Computed values

DFT-r2SCAN run on 4H-CSi, oxygen-silicon pair (O_i–Si_C), 4H polytype, -2 charge state, C site with 4 Si neighbors at 1.88–1.90 Å (remark: such values missed their lab check; the frozen core may make Si's shifts 10 to 20% too large) finished: ΔEB(Si 2p) w.r.t. perfect bulk (initial-state approx., 1 atom, 1.1 Å from defect center) = -3.66 eV, ΔEB(Si 2p) w.r.t. perfect bulk (initial-state approx., 1 atom, 1.7 Å from defect center) = -1.47 eV, Si 2p binding-energy shift from the defect-free crystal in the initial-state approximation (average of 2 atoms 2.2 Å from the defect center) = -1.38 eV, Si 2p binding-energy shift from the defect-free crystal in the initial-state approximation (average of 2 atoms 2.5 Å from the defect center) = -0.85 eV, ΔEB(Si 2p) w.r.t. perfect bulk (initial-state approx., 1 atom, 3.0 Å from defect center) = -0.63 eV, ΔEB(Si 2p) w.r.t. perfect bulk (initial-state approx., 1 atom, 3.2 Å from defect center) = -1.47 eV